Ca₂PdO₄ [No. 55], Pdᵢ defect / r2SCAN with HSE06 band edges / zero-phonon line energy E_ZPL for capture of a hole by the defect with charge 0: 1.47 eV / lattice relaxation energy for hole capture by the 0 charge state: 0.31 eV / average phonon energy for hole capture in charge state 0: 51 meV / lower bound to the Huang-Rhys S factor for hole capture at a centre in charge state 0: 6.0 / classical barrier for nonradiative hole capture in charge state 0: 1.09 eV / luminescence peak if a centre of charge 0 captures a hole radiatively: 1.16 eV
wurtzite GaN, Sc(Ga)–B(Ga) / r²SCAN / (+/0) donor level above the valence band: -0.08 eV
C₁₄H₁₄MnN₂O₅S₂ [No. 15], (001) slab, terminated by H (out of CHS), with half a plane of H, CS (out of CHS), H, C, 2 C, O, CH, C, HO, C, N, H, H, MnO, H, H, N, C, HO, C, CH, O, 2 C, C, H and CHS beneath / r2SCAN+rVV10 / outward shift δz of outer H atoms with respect to mid-slab: 0.01 Å
TlAgTe [No. 62], (101) slab, Tl-terminated, with Tl and Te beneath, from the bulk band edges / r2SCAN+rVV10 / IP: 4.23 eV